First-principles data

indium gallium oxide (InGaO₃) (No. 169), -3% axial strain in the [0001] direction by r2SCAN → energy relative to the unstrained cell 3.457 meV/atom, uniaxial stress, positive in tension -2.171 GPa
Pb3Sn3Se4Te2 (C2/m), +4.5% shear strain between [010] and [001] by PBEsol → energy relative to the unstrained cell 3.022 meV/atom, shear stress 0.737 GPa
Au-Ag compound AuAg₈ (No. 139), +0.5% equibiaxial strain in (001) by EAM (force field) → energy relative to the unstrained cell 0.207 meV/atom, mean in-plane stress, positive in tension 0.378 GPa
LiIn5S4Se4 (P-42m), +2% uniaxial strain along [110], other dimensions held by PBEsol → energy relative to the unstrained cell 1.795 meV/atom, uniaxial stress, positive in tension 1.357 GPa